{"formula": "CsAg3Hg2SnAs4Te2Se10", "sg": "C2", "xc": "r²SCAN+rVV10", "ΔHf [eV atom⁻¹]": -0.28}
{"formula": "Nb5MoGa2", "sg": "P-4m2", "xc": "r2SCAN", "B0 [GPa]": 182}
{"formula": "NaPb2LaSe4", "sg": "Imma", "xc": "r2SCAN", "shear modulus of elasticity [GPa]": 25, "Young's modulus E [GPa]": 62}
{"formula": "RhSiSe", "sg": "P21/c", "xc": "r²SCAN+rVV10", "shear modulus of elasticity [GPa]": 81, "Young's modulus E [GPa]": 204}
{"formula": "gamma-silver monoiodide", "xc": "r2SCAN", "r2SCAN electronic dielectric constant": 4.71, "experimental value": "electronic permittivity = 4.9 (zincblende)"}
{"formula": "Mg3N2", "sg": "R3m", "case": "(11-20) surface", "xc": "r2SCAN", "surface energy per unit area [J/m²]": 1.46}
{"formula": "ThHfZr2TeS11", "sg": "Pm", "xc": "r²SCAN+rVV10", "average volume per atom [A^3/atom]": 22.6}
{"formula": "ZnGa2SnAs4(102) surface", "sg": "I-42m", "xc": "r2SCAN", "surface energy per unit area [J/m²]": 0.70}